rhombohedral Ni₂ZrSnO₆ [R3], FM spin arrangement
functional: DFT (r2SCAN)
mean electron effective mass: 3.09 m_e

orthorhombic MnPb₄ [Fmmm]
functional: MACE-MPA-0 (machine-learned potential)
remark: not the ground state
elastic Debye temperature: 104.9 K

trigonal ordered Ga₁.₅Al₁.₅N₂P [P3m1], uniaxial strain ∥ [112̄0]: -4.5%, transverse dimensions constant
functional: BEEF-vdW
density of states within about 0.4 eV of the Fermi level: 0.079 states/eV per atom

triclinic C₆H₄ClNO₂ [P1̄], 4.5 GPa
functional: rev-vdW-DF2
computed smallest direct gap: 3.152 eV